Q: What does r2SCAN+U give for Na2CaUCl8 (#10)?
A: The effective density of states at the valence band edge at 300 K is 6.7e+20 cm^-3, the energy offset ΔE to the next same-spin valence band is 0.00 eV and the separation of the valence-band edges of the two spin channels is 0.51 eV.

Task: estimate the r²SCAN result for K3AmF8 (#139).
Answer: effective density of states at the valence band edge at 300 K 7.8e+20 cm^-3, energy offset ΔE to the next same-spin valence band 0.53 eV and separation of the valence-band edges of the two spin channels 0.63 eV

Q: What does r²SCAN give for SrTcF6 (#166)?
A: The effective density of states at the valence band edge at 300 K is 1.4e+21 cm^-3, the energy offset ΔE to the next same-spin valence band is 0.00 eV and the separation of the valence-band edges of the two spin channels is 2.20 eV.

Task: estimate the r2SCAN+U result for Ac2MgVO6 (#148).
Answer: effective density of states at the valence band edge at 300 K 2.1e+21 cm^-3, energy offset ΔE to the next same-spin valence band 1.40 eV and separation of the valence-band edges of the two spin channels 1.48 eV

Task: estimate the r2SCAN+rVV10 result for CsPu2Cl5 (#71).
Answer: effective density of states at the valence band edge at 300 K 6.3e+20 cm^-3 and energy offset ΔE to the next same-spin valence band 0.00 eV

Q: What does r2SCAN+U give for TlCeCu2F8 (I422)?
A: The effective density of states at the valence band edge at 300 K is 9.1e+20 cm^-3, the energy offset ΔE to the next same-spin valence band is 1.76 eV and the separation of the valence-band edges of the two spin channels is 1.86 eV.

Q: What does r2SCAN+rVV10 give for vanadium diselenide (VSe2) (#187)?
A: The effective density of states at the valence band edge at 300 K is 4.2e+19 cm^-3, the energy offset ΔE to the next same-spin valence band is 0.00 eV and the separation of the valence-band edges of the two spin channels is 0.03 eV.

Q: What does r2SCAN+rVV10 give for Rb4VTe4 (#137)?
A: The effective density of states at the valence band edge at 300 K is 6.3e+20 cm^-3, the energy offset ΔE to the next same-spin valence band is 0.00 eV and the separation of the valence-band edges of the two spin channels is 0.64 eV.

Q: What does r2SCAN+U give for bismuth nickel manganese oxide (Bi2NiMnO6) (#15)?
A: The effective density of states at the valence band edge at 300 K is 1e+20 cm^-3, the energy offset ΔE to the next same-spin valence band is 0.00 eV and the separation of the valence-band edges of the two spin channels is 0.08 eV.

Q: What does r2SCAN+U give for Cs2KMnF6 (I4/mmm)?
A: The effective density of states at the valence band edge at 300 K is 9.3e+20 cm^-3, the energy offset ΔE to the next same-spin valence band is 1.67 eV and the separation of the valence-band edges of the two spin channels is 2.10 eV.

Task: estimate the r2SCAN+U result for Nd2NiMnO6 (P21/c).
Answer: effective density of states at the valence band edge at 300 K 6.1e+19 cm^-3, energy offset ΔE to the next same-spin valence band 0.00 eV and separation of the valence-band edges of the two spin channels 0.51 eV

Task: estimate the r2SCAN+rVV10 result for K4BiNp3S8 (#166).
Answer: effective density of states at the valence band edge at 300 K 1.1e+20 cm^-3, energy offset ΔE to the next same-spin valence band 0.00 eV and separation of the valence-band edges of the two spin channels 2.03 eV

Task: estimate the r2SCAN+U result for KBe2MoF8 (R-3).
Answer: effective density of states at the valence band edge at 300 K 9.6e+20 cm^-3, energy offset ΔE to the next same-spin valence band 0.19 eV and separation of the valence-band edges of the two spin channels 1.79 eV

Q: What does r2SCAN+U give for NiAuF6 (#148)?
A: The effective density of states at the valence band edge at 300 K is 2.1e+20 cm^-3, the energy offset ΔE to the next same-spin valence band is 0.74 eV and the separation of the valence-band edges of the two spin channels is 0.74 eV.

Task: estimate the r²SCAN result for Cs3Ba(AsO4)2 (C2/m).
Answer: effective density of states at the valence band edge at 300 K 9.7e+20 cm^-3, energy offset ΔE to the next same-spin valence band 0.00 eV and separation of the valence-band edges of the two spin channels 0.08 eV

Q: What does r²SCAN give for Na2CuMgF6 (#14)?
A: The effective density of states at the valence band edge at 300 K is 2e+21 cm^-3, the energy offset ΔE to the next same-spin valence band is 0.00 eV and the separation of the valence-band edges of the two spin channels is 0.72 eV.